Formula & Symmetry & Method & Enthalpy of formation [eV/atom] \\
\hline
La2Rh5ZnB2 & P4/mbm & r²SCAN & -0.63 \\